Computed values

According to PBEsol, Nb2MnFeIr2Al2 (space group P-4m2) has a density of states within about 0.2 eV of the Fermi energy of 0.272 states/eV per atom, a spin polarization ratio near the Fermi energy of 69.42 % and a largest on-site spin moment of 1.231 μ_B.
According to r2SCAN, LiIrSi₂O₆ (space group R3) has a calculated electronic band gap of 3.27 eV.
At the r2SCAN level, TaV₃Au₈ (space group Immm) shows a calculated density of 15.55 g/cm3, an average nearest-neighbor distance of 2.677 Å, a cell length a of 4.605 Å, a b lattice parameter of 8.060 Å, a lattice constant c of 10.99 Å and an average V-site bond length (14 nearest neighbors) of 2.973 Å.
At the PBEsol level, Cd₃Zn₄SSe₆ (space group Cm) (+1.5% axial strain in the [010] direction) shows a CBM effective mass of 0.08 m_0.
According to PBEsol, In₂GaAlP₄ (space group R3m) (biaxially strained by -0.8% in the (0001) plane) has a CBM effective mass of 0.11 m_0.
At the HSE06 level, In₃Ga₃PSb₅ (space group Pmm2) (biaxially strained by -3.6% in the (001) plane) shows a density of states within about 0.4 eV of the Fermi energy of 0.276 states/eV per atom.
At the SevenNet-0 (machine-learned potential) level, VNiSb (space group P63/mmc) shows a volume per atom of 14.8 A^3/atom.
At the HSE06 level, Nb₆Pt₇ (space group R3̄m) shows a volume per atom of 16.5 A^3/atom.
According to HSE12, HfTiNbSn (space group P4mm) has a density of states within about 0.2 eV of the Fermi energy of 0.397 states/eV per atom, a mean Fermi velocity ⟨v_F⟩ of 5.703 10⁵ m/s, a VRH shear modulus G of 60.81 GPa, a VRH Young's modulus of 158.8 GPa, a C11 of 186.6 GPa and a C12 of 123.5 GPa.
According to PBEsol, rock-salt ZnO (space group Fm-3m) has a calculated electronic band gap of 0.89 eV. Experiment gives ZnO (phase not stated) a band gap of 3.4 eV (Zn-excess phosphor).
According to PBEsol, TcCuF₆ (space group R3̄) (biaxially strained by +1.5% in the (0001) plane) (remark: doubtful: the average over energy may be far from the value at the Fermi level itself, and can even change the other way) has a density of states within about 0.2 eV of the Fermi energy of 1.548 states/eV per atom.
At the r²SCAN-L level, Pd3In (space group Pm-3m) shows a volume per atom of 16.4 A^3/atom.
According to PBEsol+SOC, VC (space group P-6m2) has a density of states within about 0.2 eV of the Fermi energy of 0.858 states/eV per atom, a largest on-site spin moment of 0.495 μ_B and a magnitude of the largest atomic orbital magnetic moment of 0.012 μ_B.
At the r2SCAN level, C7H5Cl2NO2 (space group P-1) (on the lattice of C7H5Br2NO2) (remark: doubtful) shows a CBM effective mass of 5.99 m_0.
According to r2SCAN, Ba2HgSe2F2 (space group P-4m2) has a Debye temperature from elastic wave velocities of 219.8 K.
According to r2SCAN, Mo₄CuPt₂Ni (space group Amm2) has a calculated density of 12.97 g/cm3, an average nearest-neighbor distance of 2.654 Å, a cell length a of 4.425 Å, a b lattice parameter of 5.467 Å, a lattice constant c of 9.488 Å and an average Cu-site bond length (12 nearest neighbors) of 2.717 Å.
According to evGW0@r²SCAN, Ba₃GeO₅ (space group P4̄3m) has a calculated electronic band gap of 4.10 eV.
According to r2SCAN, Cd₂SnS₃ (space group P3̄m1) has a calculated electronic band gap of 0.28 eV.
According to PET-MAD-S 1.6 (machine-learned potential), Pb4HgTe5 (space group I4/mmm) has a C44 of 10.66 GPa and a VRH Poisson's ratio of 0.286.
At the HISS level, SiTe2 (space group Pa-3) (-1.6% uniaxial strain along [111]) shows a volume per atom of 24.9 A^3/atom.
At the r2SCAN level, PtPd2Cu (space group P4/mmm) shows a formation energy per atom of -0.09 eV per atom.
According to PET-OMat-S (machine-learned potential), ZrNbFe3Co (space group R3m) has a formation energy per atom of -0.21 eV per atom.
According to MACE-MPA-0 (machine-learned potential), PbLa₂O₄ (space group Fd3̄m) has a volume per atom of 19.9 A^3/atom.
At the vdW-DF2 level, TiTcPtAl (space group F4̄3m) shows a K_0 of 181 GPa.